Simulation summary

We ran DFT (r2SCAN) on wurtzite Al0.67Sc0.33N with P on 8.33% of the anion sites (stress-free, one quasi-random Al32Sc16P4N44 cell) (remark: the same calculation in r2SCAN+rVV10 missed its lab check) and found that its optical permittivity perpendicular to c is 5.41 and its optical permittivity along c is 5.86.

We ran DFT (PBEsol) on ZnO (wurtzite), Si content 4.17% of cation sites, compensating cation vacancies 4.17% of cation sites (relaxed lattice parameters and positions (zero stress), one Zn44Si2O48 SQS, no configurational averaging) (remark: the same calculation in r2SCAN+rVV10 missed its lab check) and found that its optical permittivity perpendicular to c is 4.85 and its optical permittivity along c is 4.93.

When wurtzite Al0.83Sc0.17N with Y on 4.17% of the cation sites (stress-free, one quasi-random Al38Sc8Y2N48 cell) is calculated with DFT (LDA) (remark: the same calculation in r2SCAN+rVV10 missed its lab check), the optical permittivity perpendicular to c is 5.08 and the optical permittivity along c is 5.29.

When (Ca, Ta)-codoped w-GaN with Ca on 4.17% and Ta on 2.08% of cation sites (relaxed lattice parameters and positions (zero stress), one Ga45Ca2TaN48 SQS, no configurational averaging) is calculated with DFT (PBEsol) (remark: the same calculation in r2SCAN+rVV10 missed its lab check), the optical permittivity perpendicular to c is 6.00 and the optical permittivity along c is 6.20.

When wurtzite Al0.75Sc0.25N with Zn on 12.5% of the cation sites and compensating vacancies on 4.17% of the N sites (stress-free, one quasi-random Al30Sc12Zn6N46 cell) is calculated with DFT (LDA) (remark: the same calculation in r2SCAN+rVV10 missed its lab check), the optical permittivity perpendicular to c is 5.54 and the optical permittivity along c is 5.91.

When La-doped wurtzite GaN with La on 8.33% of cation sites ((0001) film, ε_xx = ε_yy = -1%, single SQS cell (Ga44La4N48)) is calculated with r²SCAN+rVV10 (remark: this method missed its lab check), the optical permittivity perpendicular to c is 5.76 and the optical permittivity along c is 5.97.

When (Be, Sn)-codoped w-GaN with Be on 25% and Sn on 25% of cation sites (relaxed lattice parameters and positions (zero stress), one Ga24Be12Sn12N48 SQS, no configurational averaging) is calculated with r²SCAN+rVV10 (remark: this method missed its lab check), the optical permittivity perpendicular to c is 5.92 and the optical permittivity along c is 6.07.

We ran DFT (PBEsol) on (In, Lu)-codoped w-AlN with In on 4.17% and Lu on 4.17% of cation sites (relaxed lattice parameters and positions (zero stress), one Al44In2Lu2N48 SQS, no configurational averaging) (remark: the same calculation in r2SCAN+rVV10 missed its lab check) and found that its optical permittivity perpendicular to c is 4.78 and its optical permittivity along c is 5.01.

When Gd-doped wurtzite GaN with Gd on 16.7% of cation sites ((0001) film, ε_xx = ε_yy = +2%, single SQS cell (Ga40Gd8N48)) is calculated with r²SCAN+rVV10 (remark: this method missed its lab check), the optical permittivity perpendicular to c is 6.03 and the optical permittivity along c is 6.01.

When wurtzite Al0.75Sc0.25N with La on 16.7% of the cation sites ((0001) film at -1% biaxial strain, one quasi-random Al28Sc12La8N48 cell) is calculated with DFT (PBEsol) (remark: the same calculation in r2SCAN+rVV10 missed its lab check), the optical permittivity perpendicular to c is 6.26 and the optical permittivity along c is 6.40.

We ran r²SCAN+rVV10 on Lu-doped wurtzite GaN with Lu on 33.3% of cation sites ((0001) film, ε_xx = ε_yy = +3%, single SQS cell (Ga32Lu16N48)) (remark: this method missed its lab check) and found that its optical permittivity perpendicular to c is 5.98 and its optical permittivity along c is 6.08.

We ran hybrid DFT (HSE06) on Lu-doped wurtzite Al0.83Sc0.17N with Lu on 8.33% of cation sites (relaxed lattice parameters and positions (zero stress), one Al36Sc8Lu4N48 SQS, no configurational averaging) (remark: the same calculation in r2SCAN+rVV10 missed its lab check) and found that its optical permittivity perpendicular to c is 4.61 and its optical permittivity along c is 4.82.

We ran r²SCAN+rVV10 on Gd-doped wurtzite AlN with Gd on 8.33% of cation sites ((0001) film, ε_xx = ε_yy = +2%, single SQS cell (Al44Gd4N48)) (remark: this method missed its lab check) and found that its optical permittivity perpendicular to c is 4.57 and its optical permittivity along c is 4.70.

We ran DFT (r2SCAN) on (Mg, Sn)-codoped w-AlN with Mg on 12.5% and Sn on 12.5% of cation sites (relaxed lattice parameters and positions (zero stress), one Al36Mg6Sn6N48 SQS, no configurational averaging) (remark: the same calculation in r2SCAN+rVV10 missed its lab check) and found that its optical permittivity perpendicular to c is 4.56 and its optical permittivity along c is 4.81.

We ran r²SCAN+rVV10 on wurtzite AlN with B on 4.17% of the cation sites and Lu on 4.17% of the cation sites (stress-free, one quasi-random Al44B2Lu2N48 cell) (remark: this method missed its lab check) and found that its optical permittivity perpendicular to c is 4.36 and its optical permittivity along c is 4.52.

We ran DFT (r2SCAN) on La-doped wurtzite Al0.67Sc0.33N with La on 8.33% of cation sites ((0001) film, ε_xx = ε_yy = -1%, single SQS cell (Al28Sc16La4N48)) (remark: the same calculation in r2SCAN+rVV10 missed its lab check) and found that its optical permittivity perpendicular to c is 5.43 and its optical permittivity along c is 5.54.

We ran DFT (LDA) on wurtzite Ga0.75Sc0.25N with Al on 50% of the cation sites (stress-free, one quasi-random Al24Sc12Ga12N48 cell) (remark: the same calculation in r2SCAN+rVV10 missed its lab check) and found that its optical permittivity perpendicular to c is 5.43 and its optical permittivity along c is 5.66.

When (Zn, Hf)-codoped w-AlN with Zn on 16.7% and Hf on 16.7% of cation sites ((0001) film, ε_xx = ε_yy = 0%, single SQS cell (Al32Zn8Hf8N48)) is calculated with DFT (PBEsol) (remark: the same calculation in r2SCAN+rVV10 missed its lab check), the optical permittivity perpendicular to c is 5.54 and the optical permittivity along c is 5.82.

When B-doped wurtzite Al0.67Sc0.33N with B on 16.7% of cation sites (relaxed lattice parameters and positions (zero stress), one Al24Sc16B8N48 SQS, no configurational averaging) is calculated with DFT (PBEsol) (remark: the same calculation in r2SCAN+rVV10 missed its lab check), the optical permittivity perpendicular to c is 5.81 and the optical permittivity along c is 5.97.

When wurtzite GaN with Sc on 16.7% of the cation sites (stress-free, one quasi-random Ga40Sc8N48 cell) is calculated with r²SCAN+rVV10 (remark: this method missed its lab check), the optical permittivity perpendicular to c is 5.59 and the optical permittivity along c is 5.75.

We ran hybrid DFT (HSE06) on Er-doped wurtzite GaN with Er on 8.33% of cation sites (relaxed lattice parameters and positions (zero stress), one Ga44Er4N48 SQS, no configurational averaging) (remark: the same calculation in r2SCAN+rVV10 missed its lab check) and found that its optical permittivity perpendicular to c is 5.23 and its optical permittivity along c is 5.37.

We ran hybrid DFT (HSE06) on Sb-doped wurtzite AlN with Sb on 16.7% of cation sites (relaxed lattice parameters and positions (zero stress), one Al40Sb8N48 SQS, no configurational averaging) (remark: the same calculation in r2SCAN+rVV10 missed its lab check) and found that its optical permittivity perpendicular to c is 5.76 and its optical permittivity along c is 6.43.

We ran hybrid DFT (HSE06) on (Ca, Zr)-codoped w-Al0.75Sc0.25N with Ca on 2.08% and Zr on 2.08% of cation sites (relaxed lattice parameters and positions (zero stress), one Al34Sc12ZrCaN48 SQS, no configurational averaging) (remark: the same calculation in r2SCAN+rVV10 missed its lab check) and found that its optical permittivity perpendicular to c is 4.69 and its optical permittivity along c is 4.87.

We ran DFT (PBEsol) on Lu-doped wurtzite AlN with Lu on 16.7% of cation sites ((0001) film, ε_xx = ε_yy = -1%, single SQS cell (Al40Lu8N48)) (remark: the same calculation in r2SCAN+rVV10 missed its lab check) and found that its optical permittivity perpendicular to c is 5.03 and its optical permittivity along c is 5.25.